Li3MgGe in Cmcm; r2SCAN+rVV10; spin polarisation of the current, negative for the minority spin: 0.00 %; root-mean-square Fermi velocity: 6.82 10⁵ m/s; lowest plasma frequency of any direction: 3.27 eV; resistivity times mean free path: 25.8 10⁻¹⁶ Ω m²; resistivity times mean free path, along the best axis: 23.6 10⁻¹⁶ Ω m²; resistivity times mean free path, along the worst axis: 30.3 10⁻¹⁶ Ω m²
HfFe2Si2 in Pbcm; r²SCAN; largest atomic moment: 2.11 μB; magnetisation: 0.00 T; size of the spin polarisation at Fermi level: 0.00 %; lead of parallel spins over the best other order: -57 meV per magnetic atom
Y4Si2O7S3 in I41/amd; r²SCAN; energy of formation: -3.2 eV per atom
Li4PbO4 in Cmcm; r²SCAN; energy of formation: -1.7 eV per atom
Si3Te4 in R-3m; the Boltzmann equation for a metal (on r2SCAN's electron-phonon coupling, with PBEsol's spin-orbit correction); mean free path of electrons at 300 K in r2SCAN, with any correction for spin-orbit coupling: 3.9 nm; phonon-limited resistivity at 300 K in r2SCAN, with any correction for spin-orbit coupling: 76.47 μΩ cm; resistivity at 300 K of a square wire 8 nm wide in r2SCAN, with any correction for spin-orbit coupling: 71.8 μΩ cm; Drude lifetime of the electrons at 300 K in r2SCAN, with any correction for spin-orbit coupling: 5.9 fs; ratio of the highest to the lowest resistivity by direction: 5.68; phonon-limited resistivity at 300 K along the best direction: 55.46 μΩ cm
Mo2BC in Cmcm; r²SCAN; logarithmic mean energy of the phonons that couple in r2SCAN: 14.6 meV; London penetration depth without defects in r2SCAN: 57 nm; coherence length without defects in r2SCAN: 36 nm; spread of the superconducting gap over the Fermi surface in r2SCAN: 160 %; product of λ and the phonons' mean square energy in r2SCAN: 769 meV²
In2TeSe4 in I4/m; r2SCAN with independent particles and HSE06's gap, at long wavelengths; long-wave birefringence by independent particles: 0.570; long-wave refractive index by independent particles: 3.05
chalcopyrite ZnSiAs2, temperature: 300, carriers: electrons, doping: 19; r2SCAN's bands with HSE06's correction to the gap (with spin-orbit coupling); computed band gap with spin-orbit coupling: 1.71 eV [expt.: band gap 1.7 eV (chalcopyrite, 298 K)]
K2AuP in Cmcm; HSE; computed least direct gap: 1.48 eV; computed band gap with spin-orbit coupling: 1.40 eV; density: 4.43 g/cm³; energy above competing phases: -54 meV/atom
Ba2ZnO2Cl2 in C2/m; HSEsol; computed least direct gap: 5.74 eV; density: 4.68 g/cm³; energy above competing phases: 38 meV/atom
Y4BS3 in Pm-3m; r²SCAN; density: 4.65 g/cm³; energy above competing phases: 57 meV/atom; cohesive energy: 5.77 eV/atom; states at Fermi level: 0.24 per eV per atom
NaSb in P2_1/c; HSE; computed least direct gap: 1.10 eV; density: 4.03 g/cm³; energy above competing phases: -31 meV/atom [expt.: band gap 0.82 eV, density 4.03 g/cm³ (X-ray)]
Sc2TeO6 in P321; Boltzmann equation in r2SCAN; share of the lattice thermal conductivity that is tunnelling between modes at 300 K by the Boltzmann equation in r2SCAN: 7.41 %; ratio of the best direction's lattice thermal conductivity to the worst's at 300 K by the Boltzmann equation in r2SCAN: 1.14; lattice thermal conductivity in its worst direction at 300 K by the Boltzmann equation in r2SCAN: 6.90 W/(m K); mean width of the phonons, as a share of their frequency, at 300 K by the Boltzmann equation in r2SCAN: 1.31 %; mean lattice thermal conductivity in r2SCAN at 300 K: 7.22 W/(m K)
MgAlCrS4 in Pnma; r²SCAN; shear modulus: 39 GPa; Young's modulus: 98 GPa
CdCN2 in R-3m; r2SCAN, of the electrons alone, at long wavelengths; birefringence: 0.648; refractive index: 2.035
Mn2CoAl in Fm-3m; r²SCAN; shear modulus: 79 GPa; Young's modulus: 196 GPa
chalcopyrite ZnSnP2, temperature: 900, bands: hse06, carriers: electrons, doping: 19; r2SCAN's bands fitted to HSE06's (with spin-orbit coupling); band gap of the bands used, in HSE06 with spin-orbit coupling: 1.66 eV
Ca(N3)2 in Fddd, (113) slab; r²SCAN; surface energy: 0.3 J/m²
BaGeSi3O9 in P-6c2, (0001) slab; r²SCAN (remark: perhaps lowered by a distortion); surface energy: 1.7 J/m²
Sc4GaS3 in Cmmm; r²SCAN; net moment: 0.0 μB per atom
YPdGa in Pnma; r2SCAN+rVV10; shear modulus: 29 GPa; Young's modulus: 80 GPa
Cd4TeS3 in R3m; HSE; computed band gap: 0.7 eV
Na8Si7O18 in R-3m; r2SCAN, of the electrons alone, at long wavelengths; birefringence: 0.005; refractive index: 1.591
TiNb3B8 in P6/mmm; r2SCAN, Reuss's bound at 300 K; Reuss bulk modulus at 300 K by r2SCAN: 273.4 GPa
La4CoBi2 in I4/mmm; r2SCAN with the coupling to phonons; Sommerfeld coefficient γ in r2SCAN: 19.60 mJ/(mol K²)
Ta2Mo2O11 in R-3m; r2SCAN+rVV10; net moment: 0.0 μB per atom
Ca2TmNbO6 in Imm2; r²SCAN; density: 5.15 g/cm³; energy above competing phases: 148 meV/atom
Sr6PdAu2 in Pnnm; r²SCAN; density: 4.61 g/cm³; energy above competing phases: 16 meV/atom; cohesive energy: 2.94 eV/atom; states at Fermi level: 0.38 per eV per atom
Cu2MgSnTe4 in I-42m; Boltzmann equation in r2SCAN+rVV10; share of the lattice thermal conductivity that is tunnelling between modes at 300 K by the Boltzmann equation in r2SCAN: 1.22 %; ratio of the best direction's lattice thermal conductivity to the worst's at 300 K by the Boltzmann equation in r2SCAN: 1.26; lattice thermal conductivity in its worst direction at 300 K by the Boltzmann equation in r2SCAN: 5.09 W/(m K); mean width of the phonons, as a share of their frequency, at 300 K by the Boltzmann equation in r2SCAN: 1.54 %; mean lattice thermal conductivity in r2SCAN with dispersion forces at 300 K: 6 W/(m K)
Zr5AlSb3 in P6_3/mcm; r²SCAN; volume: 21 Å³ per atom
AgCd2AlS4 in I-42m; r²SCAN; density: 4.35 g/cm³; energy above competing phases: 0 meV/atom; cohesive energy: 3.41 eV/atom
ordered Ge0.5Si0.5O2 in I-4; HSE06, on the structure from r2SCAN, of the electrons alone, at long wavelengths; birefringence in HSE06: 0.007; refractive index in HSE06: 1.521